DFT results

According to HSE06 on r2SCAN geometries, a Zn atom (bonded to 4 O; 3.96 Å from the defect) at an O vacancy (charge 0; the missing O was bonded to 1 Ga and 3 Zn; nearest metals Ga at 1.4 Å, Zn at 1.7 Å, Zn at 1.7 Å, Zn at 2.3 Å and Zn at 3.3 Å) in amorphous In-Ga-Zn oxide (In:Ga:Zn = 1:1:2) (remark: such values missed their lab check; a learned potential made the glass) has a ⁶⁷Zn NQCC (C_Q) of -21.9 MHz.